DFT (r2SCAN) gives Si16BC14N in I-42m a calculated band gap Eg of 1.14 eV.
DFT (r2SCAN) predicts that HgIn4Ge4Si5As6 in Pmn21 has a magnetic moment of 0.00 μ_B/atom.
DFT (r2SCAN) gives LaCu2AlSe4 in P3121 a ΔHf of -1.10 eV atom⁻¹.
hybrid DFT (HSE06) predicts that Li4MgO3 in Ibca has a magnetic moment of 0.00 μ_B/atom.
DFT (PBEsol) gives Ti2AgC in P-3m1 a bulk elastic modulus of 137 GPa.
the study of a defect (r2SCAN, against HSE06's band edges) gives a Cu interstitial in orthorhombic barium disilicate a defect formation energy at mid-gap under the most favorable growth conditions of 1.85 eV and a formation energy of interstitial Cu at mid-gap, referenced to elemental Cu of 1.85 eV.
r2SCAN+rVV10 gives YAl3I12 in R3c a bulk elastic modulus of 13 GPa.
r2SCAN+rVV10 predicts that GeSe (germanium monoselenide) in Pnma has an atomic volume of 23.8 A^3/atom.